Simulation summary

CaSc2O4 [Fd-3m] | LDA | calculated smallest direct gap 3.890 eV
Cd5STe4 [I-4] | r²SCAN | calculated band gap 1.16 eV
brownmillerite Sr2In2O5, ε = +1.6% along [100], all other strain components zero | PBEsol | lowest optical phonon at the zone centre (negative if imaginary) 35.28 cm⁻¹
NaAlPo2 [I4/mcm] | PET-MAD-S 1.6 (machine-learned potential) | shear modulus (Hill average) 8.55 GPa | Young's modulus (Hill average) 22.81 GPa | elastic constant C11 26.63 GPa | elastic constant C12 24.26 GPa | elastic constant C13 10.58 GPa | elastic constant C33 66.74 GPa
Na5PS [P4/mmm] | SOGGA | volume 21.7 Å³ per atom
WRuNi2 [P4/mmm] | r²SCAN | lattice constant a 3.634 Å | lattice constant c 3.782 Å | density 13.38 g/cm³ | mean distance to the nearest neighbour 2.569 Å
LiGdPtGe2 [I-4m2] | r²SCAN | volume 17.9 Å³ per atom
niobium (Nb) [Fddd] | HISS | density of states within about 0.2 eV of the Fermi level 0.855 states/eV per atom | mean Fermi velocity 6.480 10⁵ m/s